Task: estimate the LDA result for WCo2Zn (space group No. 123) (-2.4% biaxial strain in the (001) plane) (remark: doubtful).
Answer: strain energy per atom 14.66 meV/atom

Task: estimate the MACE-MPA-0 (machine-learned potential) result for W2Ta3Ni (space group P4/mmm) (+6.75% shear strain between [001] and [100]).
Answer: strain energy per atom 16.37 meV/atom and shear stress σs 4.885 GPa

Q: What does r²SCAN give for KBe2F5 (space group No. 5) (+1% uniaxial strain along [001], other dimensions held)?
A: The strain energy per atom is -0.155 meV/atom and the applied uniaxial stress (σ > 0 for tension) is 0.289 GPa.

Task: estimate the MACE-MPA-0 (machine-learned potential) result for Mg3Nb6O11 (space group No. 164) (-0.75% biaxial strain in the (0001) plane).
Answer: strain energy per atom 1.149 meV/atom and half-trace of the in-plane stress tensor (compression negative) -2.043 GPa

Task: estimate the PET-OMat-S (machine-learned potential) result for Cr2B3 (space group No. 63) (+3.6% shear strain between [100] and [001]).
Answer: strain energy per atom 6.425 meV/atom and shear stress σs 7.260 GPa

Task: estimate the WC result for ZrO2 (space group P42/nmc) (+1.5% shear strain between [001] and [110]).
Answer: strain energy per atom 0.367 meV/atom and shear stress σs 0.686 GPa

Task: estimate the SevenNet-0 (machine-learned potential) result for Nb3Si5C8 (space group No. 156) (-1.2% uniaxial strain along [1-100]).
Answer: strain energy per atom 1.148 meV/atom and applied uniaxial stress (σ > 0 for tension) -2.578 GPa

Q: What does GGA-PBEsol give for Sr4NbSb3O14 (space group No. 8) (-2% biaxial strain in the (001) plane)?
A: The strain energy per atom is 10.29 meV/atom and the half-trace of the in-plane stress tensor (compression negative) is -5.763 GPa.